1. hafnium tungsten silicide (HfWSi) (Pnma): r²SCAN net spin moment 0.0 μ_B/atom
2. niobium molybdenum telluride (Nb$_{2}$MoTe$_{2}$) (I4/mmm): vdW-DF-cx net spin moment 0.0 μ_B/atom
3. Zr3Ge2 (P4/mbm), element: Ge: PBEsol, harmonic lowest zone-centre optic phonon wavenumber calculated with PBEsol (negative when imaginary) 125 1/cm, PBEsol maximum zone-center phonon frequency without the nonanalytic term 261 1/cm, lowest phonon frequency at cell-doubling q-points (PBEsol, negative if imaginary) 74 1/cm, most negative imaginary-mode wavenumber calculated with the PBEsol functional (0 if none) 0 1/cm, upper edge of the PBEsol phonon spectrum 261 1/cm, average phonon wavenumber in GGA-PBEsol 176 1/cm
4. h-BN-type MgO: HSE net spin moment 0.0 μ_B/atom